Q: What does r²SCAN+rVV10 give for La2CoSb3 (space group #73)?
A: The net magnetization is 0.10 Bohr magnetons per atom.

Q: What does hybrid DFT (HSE06) give for Mg3VO4 (space group #10)?
A: The maximum local magnetic moment is 2.19 Bohr magnetons, the saturation magnetization is 0.00 T and the energy of the lowest non-ferromagnetic order relative to the ferromagnetic state is -181 meV per magnetic atom.

Q: What does DFT (r2SCAN) give for Ti15CrAl16 (space group P4/mmm)?
A: The net magnetization is 0.02 Bohr magnetons per atom.

Task: estimate the r²SCAN+D4 result for a (01-12)-oriented surface of A7 Sb.
Answer: γ_surf 0.41 J/m²

Task: estimate the hybrid DFT (HSE06) result for BaTiIrO6 (space group #149).
Answer: theoretical minimum direct band gap 2.04 eV

Task: estimate the DFT (r2SCAN) result for Cs3MgInSn3 (space group P212121).
Answer: net magnetization 0.00 Bohr magnetons per atom

Task: estimate the DFT (r2SCAN) result for a (0001)-oriented surface of Bi3InIr4O14 (space group #166).
Answer: γ_surf 1.40 J/m²

Q: What does r²SCAN+rVV10 give for CrTa18Nb4VS16 (space group #6)?
A: The ΔE_f is -0.85 eV per atom.

Task: estimate the DFT (r2SCAN) result for AlO(NO3) (space group F-43m).
Answer: bulk modulus K 57 GPa

Q: What does DFT (r2SCAN) give for HfNbFe4 (space group #216)?
A: The D_calc is 9.74 g/cm3, the E_compound − E_competing phases is 16 meV/atom, the crystal binding energy relative to isolated atoms is 5.37 eV per atom and the N(E_F) is 0.72 per eV per atom.

Q: What does r²SCAN+U give for Zn2Ti2O5 (space group #164)?
A: The net magnetization is 0.00 Bohr magnetons per atom.

Task: estimate the DFT (r2SCAN) result for Ca4SiO2 (space group Cmmm).
Answer: D_calc 2.44 g/cm3, E_compound − E_competing phases 268 meV/atom, crystal binding energy relative to isolated atoms 4.49 eV per atom and N(E_F) 0.27 per eV per atom

Task: estimate the r²SCAN+U+rVV10 result for Li2CrSi4O10 (space group #2).
Answer: maximum local magnetic moment 3.06 Bohr magnetons, saturation magnetization 0.00 T and energy of the lowest non-ferromagnetic order relative to the ferromagnetic state -4 meV per magnetic atom

Task: estimate the r²SCAN+rVV10 result for ScSbN (space group I4/mmm).
Answer: net magnetization 0.00 Bohr magnetons per atom

Q: What does PBEsol+DMFT at 600 K give for Ba2MoO4 (space group #139)?
A: The relative spectral weight of the magnetic ions at the poorer edge of that gap is 0.00 %.

Task: estimate the DFT (r2SCAN) result for Ca3Lu2CrFe4C10 (space group #38).
Answer: D_calc 5.76 g/cm3, E_compound − E_competing phases 97 meV/atom, crystal binding energy relative to isolated atoms 5.80 eV per atom and N(E_F) 0.26 per eV per atom